DFT results

- gas-phase reaction Ta(OEt)5 → Ta(OH)(OEt)4 + C2H4: ωB97M(2)//PBE0-D3(BJ) (remark: not checked against measurements) ΔH‡_298K for a single step 255.2 kJ mol⁻¹
- C15 Al2Ca (Fd-3m), r2SCAN structure: r²SCAN ⟨v_F⟩ 8.63 ×10⁵ m/s
- F on O's site in amorphous In-Ga-Zn oxide (In:Ga:Zn = 2:1:2), Fermi level at the conduction band minimum, against ½F2 and ½O2: HSE06 (remark: a learned potential made the glass; not checked against measurements; some sites trap no further electrons; some of its traps are shallow in r2SCAN, and may ionise in a larger cell) formation energy spread (1σ) over sites at charge -1 0.54 eV
- reaction Ru(acac)3* → Ru(CH3C(O)CHC(CH2)O)(acac)2* + H* on Ru(0001) precovered with 7.5 H per nm², 1.59 nm² cell, acac: acetylacetonate: harmonic transition-state theory on optB88-vdW//rev-vdW-DF2 (remark: the same calculation in rev-vdW-DF2 missed its lab check on clean surfaces' barriers; may be too fast, as any rise to the separated fragments isn't counted) log₁₀ of the forward rate constant k_f (s⁻¹) at 200 °C 11.2, log₁₀ of the forward rate constant k_f (s⁻¹) at 300 °C 11.5, log₁₀ of the forward rate constant k_f (s⁻¹) at 400 °C 11.7
- SiHN(C(CH3)(NCH3))(CH3) adsorbed on Ru/Si-terminated CsCl-type RuSi(110): rev-vdW-DF2 (remark: this method missed its lab check) E_f (vs. CH4(g), NH3(g), SiH4(g), H2(g)) 2.40 eV
- hydroxylated α-Al2O3(0001) (15.3 bridging OH/nm²), C atom (in C2H5S; bonded to 3 H and C) of the adsorbed product of the step OH* + EtSH → SEt* + H2O, θ = 0.73 nm⁻²: PBEsol ΔSCF on r2SCAN+rVV10 geometries (remark: its lab check passed, but had no case like this; the product may have lower forms) BE(C 1s) relative to E_vac of the surface prior to adsorption (single-line experimental calibration) 289.17 eV
- Hf(OtBu)4 adsorbed on amorphous HfO2 with 6.7 OH per nm², intact molecule, surface coverage 0.42 nm^-2: rev-vdW-DF2//r2SCAN+rVV10 (remark: not checked against measurements; one small patch, and a learned potential made the glass) adsorption energy E_ads (negative = exothermic) -1.82 eV
- NaTl-type LiGa, r2SCAN lattice parameters and atomic positions: r2SCAN with spin–orbit coupling resistivity–mean free path product, constant-λ approximation 79.8 ×10⁻¹⁶ Ω m²
- antipolar o-Hf0.5Zr0.5O2 (Pbca) containing 6.25% La and 3.12% Ge on a cation basis plus compensating V_O on 1.56% of the O sublattice, zero pressure, one Zr15Hf14La2GeO63 SQS: r²SCAN (remark: not checked against measurements) shortest axis of the pseudocubic unit cell 5.055 angstrom, intermediate pseudocubic lattice constant 5.116 angstrom, longest pseudocubic lattice parameter 5.259 angstrom
- non-crystalline InGaZnO4, Ga atom (bonded to 4 O; 2.59 Å from the defect) at an O vacancy (charge +2; the missing O was bonded to 1 Ga and 2 Zn; nearest metals Zn at 2.0 Å, Zn at 2.0 Å, Ga at 2.6 Å, Ga at 2.9 Å and In at 3.7 Å): r²SCAN (remark: such values missed their lab check; a learned potential made the glass; includes a lasting rearrangement of the glass) C_Q (e²qQ/h) of ⁷¹Ga 12.4 MHz, asymmetry parameter η of the electric field gradient tensor 0.34
- ZrVP (Pnma, #62), r²SCAN geometry, b < a < c setting: r²SCAN resistivity–mean free path product for transport along a, constant-λ approximation 19.8 ×10⁻¹⁶ Ω m², (ρ₀λ)_b, constant mean free path 25.1 ×10⁻¹⁶ Ω m², ρλ along the c axis at constant λ 21.7 ×10⁻¹⁶ Ω m², ρ_0λ from the directionally averaged conductivity in the constant-mean-free-path approximation 22.0 ×10⁻¹⁶ Ω m²
- anatase TiO2:Sr,Ta (1 Sr and 2 Ta at Ti sites, 8-formula-unit cell), energetically preferred among sampled configurations, mechanically free, P1 structure, axes a ≤ b of the anatase parent cell: PBEsol (remark: not checked against measurements) unit-cell dimension a 3.788 angstrom, lattice constant b 3.831 angstrom, unit cell parameter c 10.518 angstrom, V/f.u. 38.16 Å³, maximum absolute deviation of the lattice angles α, β, γ from 90° 1.0 deg
- Pd5ZnP (P4/mmm, #123), r2SCAN lattice parameters and atomic positions: r2SCAN with spin–orbit coupling + Boltzmann transport with a constant relaxation time (remark: the same calculation in r2SCAN missed its lab check on Hall coefficients for a constant mean free path) weak-field ordinary Hall coefficient at 295 K with the magnetic field along the a axis 1.55 ×10⁻¹⁰ m³/C, ordinary Hall resistivity per unit field ρ_H/B at 295 K for weak B along c (negative for electron-like conduction) -2.21 ×10⁻¹⁰ m³/C, 295 K ordinary Hall coeff. (low field, avg. over directions, − for electrons, + for holes) 0.296 ×10⁻¹⁰ m³/C
- single gas-phase pair of neutral K and Ge atoms, lowest state found, referenced to the free atoms: scalar-relativistic PBE0 (remark: not checked against measurements) interaction energy at a separation of 1.8 Å 5.094 eV, interaction energy at a separation of 2 Å 2.459 eV, interaction energy at a separation of 2.2 Å 0.675 eV, interaction energy at a separation of 2.4 Å -0.489 eV, interaction energy at a separation of 2.6 Å -1.117 eV
- bare, unpassivated (110) RuAl, surface Ru atom (bonded to 6 Al and 4 Ru, and to Cl and In of the adsorbate; 0.1 Å above the adsorbate-free surface's top heavy atom) beside reacted InCl3 (split into ClIn (on Ru) and 2 × Cl (on Al and Ru)), θ = 1.00 nm⁻²: r2SCAN+rVV10 (remark: other products may be lower) min. Ru-Al bond distance 2.52 angstrom, length of the longest ruthenium–aluminum bond 2.68 angstrom, minimum bond distance r_min(Ru–Ru) 2.91 angstrom, d_max(Ru–Ru) 3.10 angstrom, surface–adsorbate Ru–Cl bond length 2.45 angstrom, surface–adsorbate Ru–In bond length 3.24 angstrom
- dissociation of adsorbed NH3 into adsorbed NH2 and H on NH-precovered Mo(110) (7.1 NH per nm²), in-plane cell area 1.12 nm²: harmonic transition-state theory on rev-vdW-DF2 (remark: this method missed its lab check on clean surfaces' barriers; the layer rearranges into a lower form than its reference; the layer has a lower arrangement that the search missed; counts from the reactant's rearranged layer; the search may have missed a lower arrangement of the layer) log₁₀ of the forward rate constant k_f (s⁻¹) at 200 °C 7.6, log₁₀ of the forward rate constant k_f (s⁻¹) at 300 °C 8.4, log₁₀ of the forward rate constant k_f (s⁻¹) at 400 °C 9.1
- wurtzite ZnO (P63mc), Y on Zn's site, charge +1, no free-carrier scattering, 1e20 defects/cm³, averaged over directions: HSE06 (partly with r2SCAN force constants) + T-matrix and Boltzmann transport (remark: the same calculation in r2SCAN missed its lab check on dopants that give free carriers; the defect's scattering is probably a little low) κ_lat(200 K) 52.7 W m-1 K-1, κ_lat(400 K) 26.8 W m-1 K-1, κ_lat(600 K) 17.6 W m-1 K-1
- single gas-phase pair of neutral K and Tc atoms, lowest state found, referenced to the free atoms: scalar-relativistic MP2 (remark: not checked against measurements; less sure, as one determinant describes the pair poorly) interaction energy at a separation of 2.4 Å 0.549 eV, interaction energy at a separation of 2.6 Å 0.055 eV
- Al3Sc (Pm-3m, #221), Nb_Sc: RPBE (remark: not checked against measurements) E_f − E_f,min for Nb sites, Al-rich limit bounded by zero native defect formation energy 0.00 eV, E_f − E_f,min for Nb sites, Sc-rich limit bounded by zero native defect formation energy 0.56 eV, formation energy above that of the most favorable Nb site, for chemical potentials at the middle of their allowed range 0.00 eV
- D019 Al3Y(0001) with 16.0 O atoms per nm², deposited at random and annealed, 2 structures sampled and averaged, surface repeat unit of 137 Å²: r2SCAN + Boltzmann transport (remark: this method missed its lab check on pure metals) diffuse scattering fraction 1 - p (0 for specular scattering) 0.654, resistivity increase due to surface scattering times film thickness, per surface, for thick films 39.25 μΩ cm nm
- complexation equilibrium [Pd(H2O)4]²⁺ + CH2N5⁻ ⇌ [Pd(CH3N5)(OH)(H2O)2]⁺ + H2O in water, ligand, in any protonation state: 5-aminotetrazolate: LC-ωPBE-D3(BJ)/SMD//B3LYP-D4 with no outer waters (remark: the same calculation in ωB97M-V/SMD missed its lab check; the method's mean absolute error on like measurements is 8.8 log units) log10 of the complex formation constant at 25 °C 20.3
- one Ir atom on defective free-standing monolayer 1H-MoS2 (a single V_S in the upper face) under 6% biaxial tension, adatom arriving from the upper side, at its relaxed position, 80-atom periodic layer: HSE06+rVV10 on r2SCAN+rVV10 geometries ε_HOMO relative to E_vac on the atom's side -5.97 eV, LUMO energy relative to the vacuum level on the atom's side -5.31 eV
- Ni-terminated δ-Ni2Si(100) (axes b < a < c) with adsorbed cyclo[C(CH)CHCHCHCH]: rev-vdW-DF2 nearest-neighbour C_ads–Si_surf distance 1.88 angstrom, nearest-neighbour C_ads–Ni_surf distance 2.01 angstrom, largest C-C bond length inside the adsorbate 1.49 angstrom
- Ir (Fm-3m), N-N pair (interstitial N), 108-site supercell: PBEsol on rescaled r2SCAN geometries (remark: not checked against measurements; the interaction reaches far, so further shells and periodic images may matter; only an order of magnitude, with no vibrational entropy) base-10 logarithm of the mass-action constant for pair formation at 100 °C (dilute solution, concentrations per host atom) 4.1, base-10 logarithm of the mass-action constant for pair formation at 400 °C (dilute solution, concentrations per host atom) 2.3